compound & system & method & remark & result \\
\hline
the reaction NH3* → NH2* + H* on Ir(211) precovered with 1.6 (Cp) per nm² & 1.82 nm² cell & rev-vdW-DF2 & - & N-H distance in the transition state (breaking bond) 1.56 Å; magnitude of the transition state's imaginary frequency (rigid slab) 997 cm-1; net Bader charge on the adsorbate in the transition state -0.11 e; zero-point correction to the forward barrier -0.22 eV \\
bare Al(111) substrate & ordered monolayer of the carboxylic acid C8H8O2 (R-COOH → RCOO* + ½ H2, R = benzyl), 3.63 molecules per square nanometre, with 1 in the computational cell & optB88-vdW on rev-vdW-DF2 geometries & not checked against measurements; a thicker slab binds a little more weakly & reaction energy per molecule (from the uncoated surface and the gas, negative if favourable) -2.61 eV \\